Calculated properties

formula & space group & theory & electronic DOS in a window of about ±0.4 eV centered on the Fermi energy [states/eV per atom] & spin polarization near the Fermi level [%] & maximum site-projected spin moment [Bohr magnetons] \\
\hline
Co$_2$Fe$_3$Ni$_3$Pd$_4$ & Pmm2 & N12 & 0.919 & -63.55 & 2.938 \\